First-principles data

## Ga5AsNSb3 in Cm
SevenNet-0 (machine-learned potential) results
highest zone-centre vibration of the computed cell: 340.2 cm⁻¹